Simulation summary

With WC, we obtain for Cs2TaOBrF4 in I4mm a calculated smallest direct gap of 3.801 eV.
Calculations on LaPtP in P6̄m2 with HSE06 hybrid DFT yield a bulk modulus of 124 GPa.
With SevenNet-l3i5 (machine-learned potential), we obtain for Mn₂Co in P3̄m1 (remark: doubtful) a shear modulus (Hill average) of 63.19 GPa, a Young's modulus (Hill average) of 170.5 GPa, an elastic constant C11 of 364.3 GPa, an elastic constant C12 of 172.2 GPa, an elastic constant C13 of 79.83 GPa and an elastic constant C33 of 323.4 GPa.
Calculations on CsTlIn₂I₄ in P2/m with mTASK (remark: doubtful) yield a hole mass (harmonic mean over directions) of 1.432 m_e.
With DFT-LDA, we obtain for W3Ta in Pmm2 (remark: doubtful) a density of states within about 0.2 eV of the Fermi level of 0.702 states/eV per atom.
Calculations on Ti₂RhZn in Fm3̄m (in the Sc₂RhZn lattice) with DFT-LDA yield a density of states within about 0.2 eV of the Fermi level of 1.362 states/eV per atom and a mean Fermi velocity of 2.061 10⁵ m/s.
Calculations on ordered Si₀.₅Ge₀.₅ in P3m1 (+1.5% biaxial strain parallel to (0001)) with r2SCAN meta-GGA yield a strain normal to the (0001) plane of -0.446 %.
With r2SCANh, we obtain for InO in I4/mmm (+2% biaxial strain parallel to (001), zero out-of-plane strain) a calculated smallest direct gap of 1.274 eV.
Calculations on ordered LiMg₀.₅Zn₀.₅H₃ in R3 (external pressure of 3 GPa) with r2SCAN meta-GGA yield a static permittivity of 12.6.
With r2SCAN meta-GGA, we obtain for ZnNi2Cu3 in P6/mmm (on the lattice of MgNi2Cu3) a mean distance to the nearest neighbour of 2.449 Å and a mean distance from the Zn site to its 6 nearest neighbours of 2.734 Å.
Calculations on ordered W₀.₅Mo₀.₅Ru in P4/mmm with DFT (PBEsol) yield a lowest optical phonon at the zone centre (negative if imaginary) of 123.1 cm⁻¹, a resistivity from phonons at 300 K (in the basal plane) of 12.48 μΩ cm, a resistivity from phonons at 300 K (along c) of 16.09 μΩ cm, an electron-phonon coupling constant λ of 0.917 and an electrons' mean free path at 300 K of 4.125 nm.
Calculations on BaSrInRh₃O₈ in R3m with PBE0-1/3 yield a calculated band gap of 4.71 eV.